First-principles data

When SnSiO4 (Cmmm, no. 65) is calculated with LDA, the ΔHf is -2.43 eV atom⁻¹.
We ran PET-MAD-S 1.6 (machine-learned potential) on CaLaGaSn (Amm2) and found that its ΔHf is -0.75 eV atom⁻¹.
When Pb3Ge5Se2Te6 (Cm, no. 8) is calculated with PBEsol, the ΔHf is -0.21 eV atom⁻¹.
We ran AM05 on Pb3SnCd2Te6 (P3m1) and found that its ΔHf is -0.33 eV atom⁻¹.